surface-hydroxylated m-HfO2(001) (7.6 OH_br/nm²), surface O atom (bonded to 2 Hf, and to Hf of the adsorbate; 0.1 Å below the adsorbate-free surface's top heavy atom) beside the adsorbed product of the step O-H* + (O)2HfCl2* → (O)3HfCl* + HCl (earlier: HfCl4 binds at O-H and loses Cl as HCl, then the grafted group loses Cl as HCl to another O-H), areal coverage of 0.95 per square nanometer
functional: r2SCAN on r2SCAN+rVV10 geometries
remark: the product may have lower forms
Bader charge of O (ground state): -1.28 e
Bader charge of O (with the core hole, counting its charge): -0.78 e

monoclinic ZrO2, Mg–Hf defect pair (MgZr–HfZr), charge -2, atom: O with 2 Zr at 2.10 to 2.23 Å, 1 Hf at 2.17 Å and 1 Mg at 2.26 Å, 2.2 Å from the defect
functional: r²SCAN
Bader charge of O (ground state): -1.38 e
change in the Bader charge of O (from the perfect crystal): -0.02 e

HfSiO4 (space group I41/amd), vacancy–Si defect pair (VO–SiHf), charge +2, atom: O with 2 Si at 1.66 to 1.76 Å and 1 Hf at 2.32 Å, 4.3 Å from the defect
functional: r²SCAN
Bader charge of O (ground state): -1.61 e
change in the Bader charge of O (from the perfect crystal): -0.13 e

alpha-Al2O3, Y–Cl defect pair (YAl–ClO), charge state +1
functional: r²SCAN
Bader charge of O (one atom 4.0 Å from the defect's centre): -1.67 e
Bader charge of O (one atom 4.9 Å from the defect's centre): -1.67 e
Bader charge of O (one atom 5.4 Å from the defect's centre): -1.68 e

silylated SiO2 (α-cristobalite, (101) face) with 2.4 –OSi(CH₃)₃ and 2.4 residual OH per nm², O atom (in a molecule with no bond to the surface; bonded to C and Si; one of 4 alike) of intact adsorbed Si(OEt)4, areal coverage of 0.61 per square nanometer
functional: r2SCAN on r2SCAN+rVV10 geometries
remark: one of several forms of this termination
Bader charge of O (ground state): -1.40 e
Bader charge of O (with the core hole, counting its charge): -0.79 e
adsorbate's gain of Bader electrons with the core hole (which overstates the charge transfer): 0.06
range of the initial-state O 1s shifts over the like atoms (highest less lowest): 0.31 eV

hexagonal La2O3(0001) hydroxylated to 10.0 OH groups/nm², surface O atom (bonded to 3 La, and to Zr of the adsorbate; 0.9 Å below the adsorbate-free surface's top heavy atom) beside the adsorbed product of the step O-H* + ZrCl4 → O-ZrCl3* + HCl, areal coverage of 0.83 per square nanometer
functional: r2SCAN on r2SCAN+rVV10 geometries
remark: one of several forms of this termination; the surface is metastable, as it has a lower form; the product may have lower forms
Bader charge of O (ground state): -1.29 e

beta-Ga2O3, vacancy–Li defect pair (VO–LiGa), charge 0, O position with CN 3 and d(O–Ga) = 1.84–1.94 Å, plus Ga position with CN 4 and d(Ga–O) = 1.84–1.87 Å
functional: r²SCAN
Bader charge of O (one atom 3.9 Å from the defect's centre): -1.31 e
Bader charge of O (one atom 4.0 Å from the defect's centre): -1.30 e
Bader charge of O (one atom 4.1 Å from the defect's centre): -1.30 e

bare β-Si3N4 (0001) surface, O atom (bonded to C and Si; one of 2 alike) of intact adsorbed Si(OEt)4, areal coverage of 0.67 per square nanometer
functional: r2SCAN on r2SCAN+rVV10 geometries
remark: the surface is metastable, as it has a lower form; partly dissociated, with a bond stretched by over 18%
Bader charge of O (ground state): -1.38 e
Bader charge of O (with the core hole, counting its charge): -0.78 e
adsorbate's gain of Bader electrons with the core hole (which overstates the charge transfer): 0.16
range of the initial-state O 1s shifts over the like atoms (highest less lowest): 0.15 eV